Calculated properties

[ωB97M-V//ωB97X-D3(BJ)] gas-phase dissociation Si(vinyl)Cl2⁺ → Si(vinyl)Cl + Cl⁺ (remark: not checked against measurements): dissociation energy D_0 = 9.13 eV
[ωB97M-V//ωB97X-D3(BJ)] gas-phase dissociation CF3CHFCF3⁻ (much stretched) → CF3CHF + CF3⁻, parent molecule: 1,1,1,2,3,3,3-heptafluoropropane (remark: not checked against measurements): dissociation energy D_0 = 2.32 eV
[ωB97M-V//ωB97X-D3(BJ)] removal of a neutral CO fragment from Ni(CO)2(OH2)⁺ in vacuum to leave Ni(CO)(OH2)⁺ (remark: not checked against measurements; unsure, as CCSD(T) disagrees; the double hybrid and the other functionals disagree): dissociation energy D_0 = 0.91 eV
[ωB97M-V//ωB97X-D3(BJ)] gas-phase dissociation GaMe2(NiPr2)⁻ → GaMe2⁻ + NiPr2 (remark: not checked against measurements; the ion is at best metastable): dissociation energy D_0 = 2.13 eV